Relaxed structures from a DFT study of an O vacancy near the interface of SiO2 on the polar faces of GaN

They can include metastable forms and reference structures, such as a clean host or a free molecule. Learned potentials proposed many of the starting structures, and made any amorphous part.

A reaction's end (Ga79H7N75O72Si33, net moment 1 μB), relaxed in r2SCAN:
266
Lattice="11.4786 0 0 -0.4415 11.4701 0 0.483 -0.349 25.1699" pbc="T T T"
N 2.285 8.83 0.412
N 8.424 7.205 0.517
N 4.577 11.101 0.612
N 9.358 4.174 0.694
N 6.229 4.87 0.75
N 3.197 5.715 0.721
N 0.091 6.466 0.708
N 5.381 7.997 0.692
N 1.872 0.44 0.823
N 0.989 3.453 0.841
N 10.693 9.552 0.81
N 7.702 10.338 0.836
N 10.295 1.174 0.894
N 7.179 1.914 0.898
N 4.09 2.712 0.974
Ga 10.232 7.726 1.246
Ga 4.044 9.335 1.216
Ga 3.698 0.872 1.348
Ga 7.993 5.424 1.268
Ga 1.855 7.05 1.253
Ga 7.166 8.541 1.337
Ga 1.015 10.07 1.299
Ga 6.743 0.104 1.388
Ga 8.96 2.42 1.429
Ga 2.739 3.981 1.442
Ga 11.101 4.726 1.355
Ga 4.973 6.187 1.375
Ga 0.547 1.685 1.484
Ga 5.862 3.174 1.528
Ga 9.437 10.876 1.484
N 1.877 7.037 3.239
N 10.229 7.767 3.235
N 4.07 9.309 3.216
N 6.735 0.112 3.344
N 3.659 0.882 3.326
N 11.126 4.713 3.313
N 8.039 5.487 3.256
N 4.966 6.246 3.314
N 7.167 8.529 3.283
N 1.003 10.06 3.264
N 0.566 1.667 3.407
N 8.933 2.429 3.382
N 5.849 3.182 3.44
N 2.746 3.967 3.371
N 9.398 10.836 3.408
Ga 3.194 5.761 3.945
Ga 0.099 6.513 3.894
Ga 8.487 7.252 3.933
Ga 5.391 8.04 3.922
Ga 2.327 8.806 3.921
Ga 10.724 9.531 3.935
Ga 1.893 0.366 3.956
Ga 10.27 1.161 4.014
Ga 7.173 1.893 4.009
Ga 4.064 2.671 4.002
Ga 0.979 3.463 3.992
Ga 9.356 4.231 3.959
Ga 6.296 4.989 3.982
Ga 7.617 10.308 3.97
Ga 4.525 11.071 3.954
N 1.881 0.374 5.91
N 7.157 1.909 5.945
N 0.981 3.455 5.923
N 9.354 4.237 5.911
N 6.287 4.995 5.929
N 3.214 5.752 5.89
N 0.109 6.513 5.867
N 8.489 7.268 5.896
N 5.409 8.04 5.893
N 2.335 8.819 5.883
N 10.731 9.547 5.888
N 7.619 10.316 5.925
N 4.532 11.084 5.917
N 10.269 1.156 5.961
N 4.063 2.686 5.951
Ga 8.923 2.444 6.535
Ga 11.132 4.723 6.526
Ga 1.89 7.026 6.493
Ga 10.255 7.782 6.528
Ga 9.401 10.811 6.536
Ga 6.739 0.123 6.568
Ga 3.639 0.886 6.551
Ga 0.578 1.665 6.556
Ga 5.842 3.21 6.56
Ga 2.735 3.985 6.556
Ga 8.036 5.501 6.591
Ga 4.966 6.263 6.573
Ga 7.173 8.538 6.565
Ga 4.098 9.305 6.561
Ga 0.999 10.072 6.56
N 1.917 7.03 8.419
N 6.752 0.135 8.527
N 3.638 0.896 8.502
N 0.592 1.663 8.509
N 8.907 2.447 8.463
N 5.832 3.225 8.51
N 2.708 4 8.499
N 11.128 4.707 8.47
N 4.975 6.266 8.54
N 10.251 7.789 8.483
N 7.188 8.549 8.529
N 4.12 9.313 8.531
N 1.004 10.084 8.535
N 9.424 10.802 8.485
N 8.016 5.501 8.557
Ga 10.256 1.166 9.006
Ga 0.149 6.512 8.994
Ga 7.152 1.947 9.139
Ga 4.04 2.721 9.073
Ga 9.36 4.215 9.127
Ga 2.329 8.784 9.11
Ga 4.534 11.124 9.127
Ga 1.897 0.395 9.206
Ga 0.964 3.451 9.183
Ga 3.2 5.764 9.182
Ga 8.501 7.275 9.194
Ga 5.448 8.026 9.2
Ga 10.737 9.535 9.191
Ga 7.664 10.334 9.157
Ga 6.249 4.98 9.253
N 10.222 1.181 10.881
N 0.217 6.516 10.86
N 3.984 2.754 10.961
N 2.367 8.786 11.042
N 7.115 1.962 11.092
N 9.345 4.207 11.064
N 3.212 5.761 11.111
N 7.738 10.365 11.102
N 4.53 11.148 11.122
N 1.923 0.413 11.236
N 0.894 3.425 11.206
N 8.504 7.264 11.173
N 5.478 8.062 11.213
N 10.787 9.484 11.244
N 6.198 4.962 11.279
Ga 4.107 9.338 11.485
Ga 11.098 4.834 11.598
Ga 6.798 0.157 11.693
Ga 3.731 1.039 11.737
Ga 0.429 1.569 11.704
Ga 8.919 2.416 11.661
Ga 10.343 7.588 11.662
Ga 9.538 10.909 11.66
Ga 5.706 3.118 11.759
Ga 2.708 3.992 11.803
Ga 8.009 5.447 11.779
Ga 1.882 7.008 11.778
Ga 1.106 10.044 11.848
Ga 7.267 8.618 11.871
Ga 4.895 6.294 11.962
O 10.642 6.022 13.055
O 11.061 0.386 13.156
O 4.85 2.08 13.258
H 2.72 3.916 13.331
H 1.675 7.01 13.29
O 6.739 -0.096 13.449
O 9.022 2.031 13.429
O 1.685 9.86 13.539
O 8.189 5.315 13.571
O 7.441 8.955 13.657
O 4.728 6.605 13.766
Si 9.915 0.959 14.229
Si 9.617 5.576 14.25
Si 7.173 10.39 14.368
O 8.624 11.112 14.662
O 3.796 10.594 14.848
Si 4.958 2.458 14.864
O 6.061 3.678 14.887
Si 2.483 9.634 14.899
O 10.133 4.253 14.997
Si 3.891 6.764 15.142
O 2.996 8.117 15.121
O 2.857 5.505 15.273
O 9.669 6.834 15.271
O 10.632 1.688 15.477
O 3.54 2.96 15.476
O 0.994 3.529 15.69
O 6.28 10.305 15.725
O 5.463 1.226 15.778
Si 10.91 3.215 15.957
Si 2.486 4.096 15.971
O 7.419 5.869 16.047
Si 4.879 11.083 15.958
O 1.591 10.137 16.137
Si 6.794 4.35 16.174
O 4.818 6.852 16.514
Si 8.587 6.962 16.452
O 7.893 3.303 16.723
O 8.311 8.549 16.676
O 10.522 10.108 16.685
O 5.63 4.507 17.298
Si 0.549 9.944 17.343
Si 9.14 9.725 17.443
O 4.354 10.71 17.444
O 10.345 3.333 17.493
O 2.454 4.382 17.541
O 8.174 10.992 17.686
Si 5.31 6.014 17.832
O 9.175 6.467 17.878
Si 8.809 3.197 18.066
H 0.474 7.122 18.414
O 0.864 11.107 18.457
O 6.653 6.492 18.656
O 8.537 1.821 18.859
O 4.112 5.92 18.905
O 9.657 9.284 18.934
Si 8.078 0.279 19.022
Si 2.929 4.811 19.006
Si 4.538 11.081 19.012
O 8.357 4.375 19.098
Si 8.164 5.987 19.057
O 6.501 0.101 19.205
O 4.06 0.892 19.341
O 3.452 3.469 19.671
Si 1.005 6.913 19.763
O 1.723 5.461 19.854
O 4.121 9.79 19.927
Si 1.286 -0.025 20.049
O 2.097 8.061 20.087
O 1.764 1.504 20.323
Si 3.323 1.995 20.258
Si 9.609 10.106 20.346
O 8.295 11.042 20.33
O 8.605 6.643 20.457
O 10.83 11.138 20.581
O 11.256 6.895 20.833
Si 2.862 9.275 20.835
O 1.838 10.521 20.919
Si 9.789 7.304 21.344
O 9.621 8.913 21.427
O 4.072 2.182 21.666
O 5.331 -0.015 22.356
O 3.182 8.784 22.358
Si 4.868 1.441 22.83
O 9.617 6.723 22.864
O 5.657 8.927 23.414
O 4.892 4.406 23.529
O 11.041 4.561 23.528
O 1.076 7.634 23.518
O 6.083 2.19 23.605
O 9.764 2.201 23.615
O 8.341 4.383 23.626
O 2.301 5.011 23.563
O 1.11 1.148 23.709
O 6.938 6.535 23.665
Si 2.284 8.658 23.725
O 7.77 -0.268 23.799
O 4.25 6.861 23.796
O 8.272 8.625 23.791
O 1.715 10.188 23.801
O 9.897 10.622 23.815
Ga 5.589 10.663 23.804
O 3.692 1.054 23.949
Ga 0.734 5.875 23.911
Si 9.771 3.742 24.038
Ga 6.59 3.972 23.976
Si 8.482 7.043 23.958
Ga 10.845 0.865 24.088
Si 3.752 5.336 24.096
Si 5.697 7.527 24.094
Si 2.32 0.261 24.232
Si 8.428 10.149 24.235
H 7.622 1.536 25.041
H 1.489 3.06 24.987
H 11.116 9.317 24.963
H 4.643 2.392 25.129

A reaction's end (Ga79H7N75O72Si33, net moment 1 μB), relaxed in r2SCAN under constraints:
266
Lattice="11.4786 0 0 -0.4415 11.4701 0 0.483 -0.349 25.1699" pbc="T T T"
N 2.309 8.858 0.429
N 8.47 7.212 0.494
N 4.594 11.132 0.598
N 9.385 4.195 0.698
N 6.253 4.895 0.739
N 3.228 5.747 0.714
N 0.124 6.493 0.716
N 5.42 8.025 0.679
N 1.891 0.476 0.838
N 1.013 3.481 0.847
N 10.714 9.577 0.821
N 7.722 10.37 0.838
N 10.316 1.202 0.905
N 7.2 1.938 0.894
N 4.114 2.736 0.963
Ga 4.078 9.361 1.21
Ga 8.019 5.448 1.262
Ga 1.886 7.076 1.265
Ga 10.258 7.747 1.25
Ga 7.207 8.559 1.314
Ga 1.035 10.101 1.31
Ga 6.758 0.126 1.385
Ga 3.719 0.896 1.351
Ga 8.979 2.444 1.438
Ga 2.767 4.01 1.435
Ga 11.126 4.752 1.362
Ga 5.003 6.218 1.367
Ga 0.567 1.715 1.499
Ga 5.883 3.2 1.521
Ga 9.457 10.901 1.491
N 1.9 7.055 3.249
N 10.253 7.783 3.242
N 4.093 9.326 3.215
N 6.753 0.127 3.344
N 3.679 0.897 3.331
N 11.149 4.731 3.32
N 8.061 5.504 3.253
N 4.989 6.264 3.31
N 7.193 8.543 3.272
N 1.024 10.078 3.275
N 0.585 1.684 3.42
N 8.953 2.444 3.389
N 5.87 3.199 3.436
N 2.768 3.986 3.369
N 9.42 10.852 3.415
Ga 3.218 5.779 3.948
Ga 0.122 6.53 3.905
Ga 8.509 7.269 3.935
Ga 5.416 8.058 3.919
Ga 2.35 8.824 3.929
Ga 10.745 9.547 3.946
Ga 1.913 0.382 3.967
Ga 10.29 1.176 4.027
Ga 7.192 1.906 4.01
Ga 4.085 2.686 4.002
Ga 1.001 3.48 3.998
Ga 9.376 4.247 3.963
Ga 6.318 5.005 3.979
Ga 7.638 10.321 3.97
Ga 4.544 11.085 3.961
N 1.896 0.379 5.923
N 7.176 1.913 5.946
N 0.999 3.46 5.931
N 9.373 4.244 5.915
N 6.306 5.003 5.927
N 3.229 5.764 5.896
N 0.129 6.523 5.88
N 8.507 7.278 5.9
N 5.426 8.052 5.895
N 2.351 8.83 5.894
N 10.751 9.558 5.902
N 7.638 10.323 5.927
N 4.546 11.088 5.927
N 10.289 1.162 5.974
N 4.078 2.692 5.953
Ga 8.941 2.45 6.54
Ga 11.15 4.731 6.532
Ga 1.909 7.041 6.51
Ga 10.272 7.791 6.54
Ga 6.757 0.126 6.571
Ga 3.652 0.89 6.561
Ga 0.597 1.67 6.573
Ga 5.86 3.215 6.555
Ga 2.752 3.994 6.557
Ga 8.056 5.509 6.591
Ga 4.986 6.273 6.571
Ga 7.189 8.546 6.572
Ga 4.112 9.309 6.579
Ga 1.018 10.079 6.583
Ga 9.417 10.817 6.552
N 1.932 7.044 8.441
N 6.765 0.128 8.53
N 3.642 0.891 8.516
N 0.611 1.657 8.533
N 8.924 2.444 8.469
N 5.846 3.218 8.502
N 2.72 4.004 8.498
N 11.144 4.708 8.476
N 4.991 6.266 8.536
N 10.264 7.793 8.496
N 7.198 8.55 8.539
N 9.437 10.802 8.505
N 8.037 5.502 8.556
N 4.124 9.306 8.557
N 1.018 10.083 8.565
Ga 10.271 1.164 9.025
Ga 0.162 6.514 9.003
Ga 7.165 1.938 9.135
Ga 4.051 2.72 9.065
Ga 9.375 4.212 9.13
Ga 4.546 11.122 9.135
Ga 1.909 0.383 9.247
Ga 0.979 3.452 9.189
Ga 6.267 4.975 9.233
Ga 3.217 5.766 9.18
Ga 8.513 7.278 9.202
Ga 5.461 8.02 9.213
Ga 2.334 8.79 9.169
Ga 10.751 9.535 9.223
Ga 7.675 10.332 9.177
N 10.236 1.173 10.905
N 3.986 2.748 10.948
N 0.227 6.514 10.868
N 7.125 1.944 11.085
N 9.359 4.195 11.07
N 3.23 5.756 11.104
N 2.37 8.794 11.131
N 7.74 10.357 11.128
N 4.535 11.14 11.118
N 0.902 3.421 11.213
N 6.22 4.941 11.241
N 8.509 7.262 11.181
N 5.487 8.04 11.235
N 1.929 0.386 11.324
N 10.794 9.477 11.269
Ga 4.133 9.33 11.501
Ga 11.107 4.835 11.603
Ga 6.799 0.149 11.711
Ga 0.436 1.565 11.714
Ga 8.921 2.406 11.671
Ga 5.72 3.11 11.723
Ga 10.351 7.585 11.678
Ga 9.537 10.896 11.694
Ga 3.749 1.04 11.752
Ga 2.72 3.989 11.795
Ga 8.017 5.439 11.762
Ga 1.894 6.982 11.798
Ga 7.272 8.608 11.902
Ga 4.924 6.249 11.952
Ga 1.09 10.013 11.992
O 10.624 6.038 13.053
O 10.942 0.31 13.205
O 4.877 2.036 13.207
H 2.729 3.92 13.319
H 1.666 6.887 13.303
O 8.922 1.981 13.436
O 6.624 -0.18 13.451
O 8.172 5.292 13.554
O 7.393 8.93 13.7
O 4.862 6.293 13.781
O 1.39 9.703 13.761
Si 9.592 5.575 14.234
Si 9.805 0.921 14.265
Si 7.052 10.348 14.422
Si 4.956 2.412 14.811
O 3.258 8.062 14.796
O 8.475 11.119 14.769
O 6.071 3.61 14.879
O 10.134 4.25 14.956
Si 2.367 9.402 15.002
O 3.46 10.62 15.036
Si 3.979 6.643 15.088
O 3.515 2.914 15.34
O 2.832 5.487 15.293
O 9.602 6.835 15.253
O 10.571 1.681 15.472
O 0.986 3.499 15.649
O 5.409 1.175 15.733
O 6.065 10.224 15.72
Si 10.899 3.209 15.922
Si 2.493 4.031 15.914
O 7.372 5.825 16.03
Si 4.697 11.063 15.994
Si 6.783 4.296 16.166
Si 8.513 6.936 16.43
O 1.609 9.239 16.427
H 0.465 6.468 16.529
O 4.803 6.77 16.519
O 7.92 3.289 16.706
O 8.174 8.51 16.679
O 10.596 9.607 16.944
O 5.628 4.428 17.302
O 10.376 3.376 17.463
O 2.606 4.146 17.5
Si 9.076 9.58 17.522
O 4.21 10.816 17.512
Si 0.575 9.307 17.672
O 8.237 10.961 17.676
Si 5.282 5.927 17.846
O 9.138 6.464 17.851
Si 8.849 3.213 18.042
O 0.967 10.634 18.578
O 6.619 6.423 18.672
O 8.628 1.82 18.807
Si 2.715 4.935 18.889
O 4.071 5.835 18.906
Si 4.909 -0.123 19.018
Si 8.068 0.316 18.957
O 6.473 0.279 19.068
O 8.38 4.366 19.091
O 1.458 5.954 19.071
Si 8.155 5.974 19.054
O 9.369 9.156 19.066
O 4.061 1.246 19.259
Si 0.96 7.484 19.411
O 2.838 3.719 19.945
Si 1.226 -0.151 20.05
O 4.061 10.128 20.03
O 2.251 8.181 20.123
O 1.661 1.407 20.162
Si 3.122 2.153 20.243
O 8.167 11.1 20.331
O 8.612 6.644 20.443
Si 9.443 10.12 20.38
O 11.22 7.266 20.516
O 10.72 11.105 20.465
Si 2.887 9.439 20.927
O 1.725 10.552 21.114
Si 9.786 7.41 21.262
O 9.474 8.985 21.515
O 3.925 2.218 21.647
O 5.335 0.06 22.325
O 3.246 8.904 22.427
Si 4.815 1.505 22.781
O 9.689 6.774 22.785
O 5.728 8.977 23.405
O 6.046 2.257 23.54
O 4.928 4.487 23.497
O 11.07 4.599 23.537
O 1.127 7.654 23.499
O 9.781 2.237 23.613
O 8.376 4.435 23.628
O 2.335 5.051 23.558
O 6.986 6.575 23.632
O 1.119 1.185 23.717
O 7.793 -0.241 23.789
O 4.285 6.922 23.797
O 8.326 8.637 23.832
Si 2.308 8.699 23.758
Ga 5.601 10.723 23.768
O 9.916 10.659 23.821
O 3.693 1.068 23.938
Ga 0.77 5.907 23.925
Si 8.549 7.05 23.913
O 1.68 10.204 23.863
Si 9.8 3.777 24.044
Ga 6.612 4.016 23.955
Ga 10.856 0.9 24.102
Si 3.784 5.394 24.087
Si 5.748 7.571 24.076
Si 2.319 0.288 24.246
Si 8.448 10.174 24.236
H 7.658 1.556 25.037
H 1.507 3.079 24.993
H 11.139 9.346 24.974
H 4.672 2.408 25.118

A reaction's end (Ga79H7N75O72Si33, net moment 1 μB), relaxed in r2SCAN:
266
Lattice="11.4786 0 0 -0.4415 11.4701 0 0.483 -0.349 25.1699" pbc="T T T"
N 2.28 8.836 0.419
N 8.418 7.208 0.523
N 4.572 11.102 0.611
N 9.351 4.176 0.695
N 6.223 4.872 0.749
N 3.192 5.718 0.72
N 0.085 6.469 0.706
N 5.377 7.999 0.695
N 1.866 0.444 0.828
N 0.984 3.456 0.841
N 10.687 9.554 0.813
N 7.696 10.34 0.836
N 10.29 1.177 0.896
N 7.173 1.916 0.897
N 4.085 2.714 0.971
Ga 10.227 7.728 1.248
Ga 4.041 9.337 1.22
Ga 3.693 0.874 1.346
Ga 7.986 5.425 1.27
Ga 1.849 7.052 1.253
Ga 7.161 8.544 1.34
Ga 1.008 10.075 1.305
Ga 6.738 0.105 1.386
Ga 8.954 2.422 1.43
Ga 2.734 3.983 1.44
Ga 11.095 4.728 1.353
Ga 4.968 6.188 1.376
Ga 0.541 1.689 1.487
Ga 5.856 3.175 1.528
Ga 9.431 10.878 1.485
N 1.872 7.038 3.24
N 10.224 7.768 3.236
N 4.066 9.31 3.218
N 6.73 0.114 3.343
N 3.654 0.883 3.325
N 11.121 4.714 3.312
N 8.033 5.488 3.257
N 4.961 6.247 3.314
N 7.162 8.531 3.285
N 0.998 10.062 3.268
N 0.56 1.669 3.409
N 8.928 2.43 3.383
N 5.844 3.183 3.44
N 2.741 3.968 3.369
N 9.392 10.837 3.409
Ga 3.19 5.762 3.944
Ga 0.094 6.514 3.894
Ga 8.482 7.253 3.934
Ga 5.386 8.04 3.923
Ga 2.322 8.806 3.921
Ga 10.718 9.532 3.935
Ga 1.889 0.369 3.956
Ga 10.265 1.163 4.015
Ga 7.168 1.894 4.009
Ga 4.059 2.672 4.002
Ga 0.974 3.466 3.991
Ga 9.351 4.232 3.959
Ga 6.291 4.989 3.983
Ga 7.612 10.31 3.972
Ga 4.521 11.073 3.954
N 1.877 0.375 5.91
N 7.152 1.909 5.946
N 0.977 3.456 5.922
N 9.349 4.237 5.911
N 6.282 4.995 5.93
N 3.21 5.752 5.89
N 0.104 6.513 5.866
N 8.484 7.268 5.897
N 5.405 8.039 5.893
N 2.33 8.818 5.883
N 10.726 9.548 5.888
N 7.613 10.316 5.926
N 4.527 11.085 5.916
N 10.264 1.156 5.961
N 4.058 2.687 5.951
Ga 8.918 2.445 6.535
Ga 11.127 4.723 6.525
Ga 1.885 7.025 6.49
Ga 10.251 7.782 6.528
Ga 9.396 10.811 6.536
Ga 6.734 0.123 6.569
Ga 3.635 0.886 6.551
Ga 0.573 1.666 6.554
Ga 5.837 3.21 6.561
Ga 2.731 3.985 6.557
Ga 8.031 5.501 6.592
Ga 4.962 6.263 6.575
Ga 7.168 8.538 6.566
Ga 4.095 9.306 6.559
Ga 0.994 10.073 6.557
N 1.913 7.026 8.415
N 6.748 0.135 8.529
N 3.635 0.896 8.501
N 0.587 1.664 8.506
N 8.903 2.447 8.463
N 5.828 3.225 8.511
N 2.706 3.999 8.501
N 11.124 4.706 8.469
N 4.97 6.266 8.542
N 10.247 7.788 8.483
N 7.182 8.548 8.53
N 4.118 9.313 8.527
N 0.999 10.084 8.53
N 9.42 10.801 8.485
N 8.011 5.501 8.558
Ga 10.252 1.165 9.005
Ga 0.145 6.511 8.992
Ga 7.148 1.946 9.14
Ga 4.037 2.719 9.076
Ga 9.355 4.214 9.126
Ga 2.325 8.781 9.098
Ga 4.53 11.122 9.129
Ga 1.893 0.395 9.2
Ga 0.96 3.45 9.181
Ga 3.196 5.763 9.184
Ga 8.496 7.274 9.194
Ga 5.442 8.027 9.202
Ga 10.734 9.534 9.188
Ga 7.66 10.334 9.157
Ga 6.244 4.98 9.255
N 10.219 1.179 10.88
N 0.212 6.513 10.857
N 3.982 2.751 10.965
N 2.361 8.779 11.023
N 7.113 1.961 11.094
N 9.341 4.206 11.063
N 3.208 5.759 11.114
N 7.735 10.364 11.102
N 4.527 11.144 11.125
N 1.92 0.413 11.225
N 0.891 3.424 11.203
N 8.499 7.263 11.174
N 5.471 8.064 11.215
N 10.786 9.482 11.246
N 6.195 4.961 11.283
Ga 4.092 9.336 11.492
Ga 11.095 4.832 11.596
Ga 6.795 0.156 11.695
Ga 3.726 1.034 11.734
Ga 0.428 1.568 11.701
Ga 8.918 2.414 11.66
Ga 10.339 7.586 11.66
Ga 9.536 10.907 11.658
Ga 5.704 3.116 11.764
Ga 2.704 3.99 11.805
Ga 8.007 5.445 11.781
Ga 1.877 7.009 11.772
Ga 1.109 10.043 11.83
Ga 7.261 8.617 11.871
Ga 4.891 6.296 11.964
O 10.644 6.019 13.055
O 11.079 0.391 13.152
O 4.858 2.077 13.263
H 2.712 3.908 13.332
H 1.67 7.03 13.286
O 9.037 2.036 13.428
O 6.752 -0.088 13.453
O 1.791 9.877 13.488
O 8.192 5.314 13.572
O 7.442 8.956 13.657
O 4.729 6.622 13.767
Si 9.932 0.962 14.224
Si 9.621 5.574 14.251
Si 7.188 10.394 14.366
O 8.646 11.108 14.645
Si 4.97 2.455 14.869
O 6.074 3.673 14.891
Si 2.517 9.645 14.887
O 3.838 10.588 14.866
O 10.137 4.254 15.003
Si 3.896 6.768 15.147
O 2.998 8.122 15.141
O 2.862 5.507 15.261
O 9.675 6.835 15.269
O 10.643 1.687 15.477
O 3.551 2.962 15.474
O 1.002 3.53 15.684
O 6.315 10.32 15.735
O 5.474 1.23 15.794
Si 10.919 3.215 15.957
Si 2.494 4.098 15.962
Si 4.91 11.085 15.976
O 7.434 5.859 16.053
O 1.576 10.174 16.076
Si 6.808 4.34 16.18
O 4.825 6.842 16.519
Si 8.598 6.956 16.456
O 7.905 3.291 16.73
O 8.316 8.542 16.681
O 10.523 10.102 16.679
O 5.644 4.499 17.304
Si 0.557 9.931 17.284
Si 9.148 9.718 17.445
O 10.359 3.327 17.494
O 2.467 4.39 17.53
O 4.387 10.695 17.459
O 8.188 10.987 17.695
Si 5.323 6.006 17.837
H 0.72 8.567 17.811
O 9.193 6.462 17.879
Si 8.826 3.189 18.07
O 0.888 11.017 18.454
O 6.668 6.485 18.658
O 8.56 1.815 18.87
O 4.127 5.906 18.914
O 9.674 9.272 18.93
Si 8.099 0.273 19.034
Si 2.941 4.8 18.998
Si 4.565 11.069 19.028
O 8.372 4.369 19.1
Si 8.182 5.981 19.058
O 6.524 0.1 19.224
O 4.08 0.875 19.346
O 3.458 3.449 19.651
O 1.726 5.435 19.85
Si 1.028 6.907 19.795
O 4.149 9.779 19.948
Si 1.304 -0.061 20.03
Si 3.325 1.979 20.246
O 2.159 8.011 20.169
O 1.769 1.476 20.28
Si 9.628 10.089 20.344
O 8.316 11.028 20.337
O 8.627 6.633 20.459
O 10.85 11.12 20.57
O 11.281 6.861 20.883
Si 2.898 9.271 20.869
O 1.857 10.504 20.919
Si 9.804 7.287 21.358
O 9.646 8.897 21.426
O 4.047 2.173 21.668
O 5.33 -0.015 22.351
O 3.209 8.822 22.406
Si 4.857 1.437 22.827
O 9.617 6.714 22.877
O 5.678 8.927 23.415
O 4.888 4.411 23.526
O 11.04 4.557 23.532
O 1.084 7.634 23.517
O 6.069 2.19 23.602
O 9.757 2.2 23.616
O 8.335 4.379 23.625
O 2.298 5.014 23.561
O 1.106 1.16 23.713
O 6.939 6.537 23.671
Si 2.277 8.669 23.744
O 7.766 -0.264 23.801
O 4.251 6.864 23.799
O 8.282 8.628 23.789
O 1.679 10.188 23.814
O 9.894 10.627 23.815
Ga 5.585 10.663 23.802
Ga 0.73 5.876 23.907
O 3.689 1.039 23.95
Si 9.765 3.742 24.039
Ga 6.585 3.971 23.975
Si 8.481 7.046 23.965
Ga 10.842 0.869 24.089
Si 3.749 5.34 24.095
Si 5.697 7.529 24.097
Si 2.308 0.262 24.237
Si 8.425 10.153 24.234
H 7.618 1.537 25.041
H 1.482 3.061 24.987
H 11.112 9.321 24.966
H 4.641 2.394 25.126
